Computed values

crystal & symmetry & case & method & remark & highest zone-center phonon [cm-1] \\
\hline
Al5P3BiSb & R3m & - & r²SCAN & without LO-TO splitting & 443 \\
BSeF & P3m1, no. 156 & - & PET-MAD-S 1.6+D3(BJ) (machine-learned potential) & without LO-TO splitting & 1175 \\
Cu2CdSiS2Te2 & C2, no. 5 & +2% strain applied along the [001] axis & PET-OMat-S (machine-learned potential) & without LO-TO splitting & 438 \\
ordered Sn0.125Si0.875 & P-4m2, no. 115 & - & r²SCAN & without LO-TO splitting & 494 \\
InAl3P3As & P3m1 & on the lattice of InGa3P3As & HSE & without LO-TO splitting & 460 \\
ordered CuIn0.5Ga0.5Se2 & I-4, no. 82 & - & GGA-PBEsol & without LO-TO splitting & 231 \\
AlB4Sb5 & R3m, no. 160 & - & r²SCAN & without LO-TO splitting & 596 \\
GaAl2BN4 & I-4, no. 82 & - & PET-OMat-S (machine-learned potential) & without LO-TO splitting & 778 \\